DFT results

gadolinium zirconium oxide Gd2ZrO5 (Cmcm), Mg interstitial by DFT-r2SCAN → E_b of one added Mg atom -1.65 eV, intercalation voltage for one added Mg atom -0.82 V, effective volume of one added magnesium atom 2.6 Å³, Mg-induced change in net cell magnetic moment (one atom added) 0.00 Bohr magnetons
H3AsO3 (R3) by DFT-HSE06 → formation energy -1.1 eV/atom
lithium magnesium gallium sulfide LiMg2GaS4 (I-42m), (110) slab by HSE06, as a correction to r2SCAN+rVV10 → IP (HSE06) 7.17 eV, HSE06 electron affinity 2.75 eV
Sr2PdIn3 (Cm), neutral Pd vacancy by DFT-r2SCAN → total magnetic moment difference (cell with one vacancy minus perfect cell) 0.00 Bohr magnetons
mercury zinc telluride HgZn2Te3 (Cc), (010) slab by RPBE (remark: relaxed again to a volume 10% larger than its try's) → RPBE ΔE_ads(*H) 1.20 eV
La12Sn5S28 (P1), (011) surface by r2SCAN+rVV10 (remark: perhaps lowered by a distortion) → γ_surf 0.7 J/m²
Cs3Cu4Hg(SO4)8 (P1) by r2SCAN+U → bulk modulus 38 GPa
mercury gallium selenide HgGa2Se2 (R-3m) by r2SCAN+D4 → net spin moment 0.0 μB/atom
rutile-type TaO2 by DFT-r2SCAN → D_calc 10.06 g/cm3, E_compound − E_competing phases 82 meV/atom, E_coh 7.32 eV/atom, density of states at the Fermi level 0.37 per eV per atom [observed: density = 10 g/cm³ (tetragonal, 298 K)]
HfZn15Sn16Sb16P16 (P1) by r2SCAN+rVV10 → bulk modulus 60 GPa
magnesium mercury nickel sulfide Mg4Hg11NiS16 (Fmm2), (100) slab by r2SCAN+rVV10 (remark: perhaps lowered by a distortion) → γ_surf 0.6 J/m²
barium rhenium oxide BaRe2O8 (P-3m1) by DFT-r2SCAN (remark: with most of the surface rearranged) → elongation ratio of the Wulff shape 1, flatness of the Wulff construction 2.01, fraction of the Wulff shape covered by the predominant {hkl} family 56 %, weighted surface energy of the Wulff shape 0.16 J/m², ΔE_f (5 nm particle) -2.140 eV/atom, {0001} Wulff area fraction 43.8 %
ternary skutterudite Rh2Ge3S3 by DFT-r2SCAN → formation energy -0.6 eV/atom
Ba7PdW8O32 (P1), (01-1) surface by DFT-r2SCAN → γ_surf 0.5 J/m²
Lu2GeO5 (C2/c) by r2SCAN+U, at the ground state's structure → estimated depth of the Ce³⁺ 5d level below the conduction band edge -0.20 eV
zirconium hydride Zr16H (P3m1), non-spin-polarized by DFT-r2SCAN → formation energy 0.0 eV/atom